Calculated properties

* OH-covered monoclinic HfO2(-111) (2.3 terminal OH nm⁻², 2.3 bridging OH nm⁻²), band of the O-H stretch of OH bonded to Hf (one mode per cell) at the reacting site before the step O-H* + Ru(EtCp)(dmpd) → O-Ru(EtCp)* + Hdmpd (dmpd = 2,4-dimethylpentadienyl), slab model with a cell area of 1.3 nm²: PBEsol (remark: not checked against measurements) out-of-plane IR intensity per cell 10 km/mol
* α-cristobalite SiO2(101) with 4.9 single silanols per nm², band of the antisymmetric Si-N stretch of N bonded to two C and Si (mixed with the symmetric N-C stretch of CH3 bonded to N; one mode per cell) at the reacting site after the step O-SiMe3* + SiH(NMe2)3 → O-SiH(NMe2)2* + SiMe3(NMe2) (earlier: SiMe3(NMe2) binds at O-H and loses NMe2 as HNMe2), 1.6 nm² cell: PBEsol (remark: not checked against measurements; the product may have lower forms; less sure, as it couples to atoms that were held) out-of-plane IR intensity per cell 0.0 km/mol
* adsorbate-free Ru(0001), band of the C-H stretch of CH3 bonded to N (the highest in wavenumber of 5 such; one mode per cell) at the reacting site after the step Hf(NMe2)4 → Hf(NMe2)3* + NMe2*, slab model with a cell area of 1.0 nm²: rev-vdW-DF2 (remark: not checked against measurements; the product may have lower forms) out-of-plane IR intensity per cell 1.0 km/mol
* bare Mo(110), band of the O-H stretch of OH bonded to three Mo (one mode per cell) at the reacting site after the step H2O → OH* + H* (H2O dissociates at a bond to H), 1.1 nm² cell: r2SCAN+rVV10 (remark: not checked against measurements; the product may have lower forms) out-of-plane IR intensity per cell 45 km/mol
* hydroxylated α-Al2O3(0001), with 15.3 bridging OH per nm², band of the Al-O stretch of OH bonded to two Al (one mode per cell) at the reacting site after the step O-H* + RuCp2 → O-Ru(C5H5)* + CpH, 1.4 nm² cell: PBEsol (remark: not checked against measurements; the product may have lower forms; less sure, as it couples to atoms that were held) out-of-plane IR intensity per cell 0.2 km/mol
* otherwise H-covered Si(110), band of the symmetric C-H stretch of CH3 bonded to Ge (one mode per cell) at the reacting site before the step CH3* + H* → CH4(g) (at two bonded surface atoms (Ge-CH3 and Ge-H)), 1.3 nm² cell: PBEsol (remark: not checked against measurements) out-of-plane IR intensity per cell 1.9 km/mol
* Ge(001)-2×1 with all other surface sites capped by Cl, band of the Ge-Si stretch of SiH3 bonded to Ge (one mode per cell) at the reacting site after the step SiH4(g) → SiH3* + H* (at the two atoms of one dimer (bare Ge and bare Ge)), slab model with a cell area of 2.6 nm²: rev-vdW-DF2 (remark: not checked against measurements; the product may have lower forms) out-of-plane IR intensity per cell 0.2 km/mol
* adsorbate-free Co(0001), band of the C-H stretch of CH bonded to two C and Co (2 modes per cell) at the reacting site after the step aniline → NHPh* + H* (aniline dissociates at a bond to H), slab model with a cell area of 0.8 nm²: PBEsol (remark: not checked against measurements; the product may have lower forms) out-of-plane IR intensity per cell 0.5 km/mol
* β-Si3N4(0001) surface terminated with 6.0 NH2 and 6.0 NH per nm², band of the bend of CH bonded to two C (mixed with the C-C stretch of CH bonded to two C; the 2nd highest in wavenumber of 9 such; one mode per cell) at the reacting site after the step N-H* + SiPh(OMe)3 → N-SiPh(OMe)2* + MeOH, slab model with a cell area of 1.5 nm²: r2SCAN+rVV10 (remark: not checked against measurements; the product may have lower forms) out-of-plane IR intensity per cell 0.6 km/mol
* amorphous InGaZnO4 surface with 6.9 OH groups per nm², band of the Si-C stretch of CH3 bonded to Si (mixed with the rock of CH3 bonded to Si; 2 modes per cell) at the reacting site after the step O-H* + O-SiMe2(NMe2)* → (O)2SiMe2* + HNMe2 (earlier: SiMe2(NMe2)2 binds at O-H and loses NMe2 as HNMe2), slab model with a cell area of 1.2 nm²: r2SCAN+rVV10 (remark: not checked against measurements; one small patch, and a learned potential made the glass; the product may have lower forms) out-of-plane IR intensity per cell 3.7 km/mol
* adsorbate-free Ir(111), band of the C-H stretch of CH3 bonded to N (the higher in wavenumber of 2 such; 2 modes per cell) at the reacting site before the step SiMe3* → SiMe2* + Me* (earlier: SiMe3(NMe2) dissociates at its bond to NMe2), slab model with a cell area of 1.0 nm²: r2SCAN+rVV10 (remark: not checked against measurements) out-of-plane IR intensity per cell 24 km/mol
* hydroxyl-bearing (111) face of Y2O3 (bixbyite structure) with 3.1 OH per nm² in bridging sites, band of the symmetric Si-C stretch of CH3 bonded to Si (one mode per cell) at the reacting site after the step O-H* + SiMe3(NMe2) → O-SiMe3* + HNMe2, slab model with a cell area of 1.9 nm²: r2SCAN+rVV10 (remark: not checked against measurements; the product may have lower forms) out-of-plane IR intensity per cell 0.2 km/mol